DFT results

Calculations on an O atom (bonded to 1 In and 3 Zn; 3.49 Å from the defect) at an O vacancy (charge +2; the missing O was bonded to 1 In and 3 Zn; nearest metals Zn at 2.4 Å, In at 2.4 Å, Zn at 2.5 Å, Zn at 2.7 Å and Zn at 2.9 Å) in amorphous In-Zn oxide (In:Zn = 1:3) with r²SCAN (remark: such values missed their lab check; a learned potential made the glass) yield a quadrupole coupling C_Q of ¹⁷O of 4.34 MHz and a field-gradient asymmetry η of 0.34.

Calculations on Ru (Fm-3m) (under uniaxial strain perpendicular to (111), in-plane lattice parameters fixed) with r²SCAN (remark: run without spin, though a magnetic state lies lower at the highest stress; past the first instability in r2SCAN) yield a volume change (at 24% tensile strain) of 24.0 %.

Calculations on the reaction Ni(acac)2* → Ni(acac)* + acac* on Ni/Si-terminated NiSi(111) precovered with 3.9 CH3 per nm² (1.54 nm² cell, acac: acetylacetonate) with RPBE//rev-vdW-DF2 (remark: the path may rise further; a lower path may have been missed; any barrier to entering the layer is left out; only an estimate, as no saddle converged; DFT didn't follow the whole path) yield an energy of the transition state relative to the gas-phase reactant of 1.75 eV.

Calculations on the aqueous cleavage of the Zr-O bond of Zr(OH)3-OSi(OH)3 (a cluster model of a silicate of Zr) by HF with H3O⁺ (3 further explicit waters, etchant at 1 mol/L, its parts already together, a path on which the metal first binds the new group) with ωB97M-V/C-PCM//B3LYP-D4 (remark: this method missed its lab check; includes the metal's uptake of water; the metal may hold too few waters; forms with a further bridge, which can be much lower, were left out) yield a Gibbs energy of the second transition state relative to the separated reactants (3 H transfers, 25 °C) of -111.3 kJ/mol and a Gibbs energy of the third transition state relative to the separated reactants (Zr-O breaks, 25 °C) of -86.3 kJ/mol.